Computed values

C8H5ClP4 (P-1); rVV10; calculated direct gap E_g,dir 1.657 eV